First-principles data

Formula & Space group & Case & Functional & Result \\
\hline
LiBaTlSb2 & I-4m2, tetragonal & - & PET-OMat-S (machine-learned potential) & V/N 32.2 Å³ per atom \\
hexagonal MoTe2 & - & +1% [11-20] uniaxial strain, lateral dimensions fixed & r²SCAN+rVV10 & total energy per atom referenced to zero strain 0.892 meV per atom; stress along the uniaxial loading direction (positive for tension) 1.233 GPa \\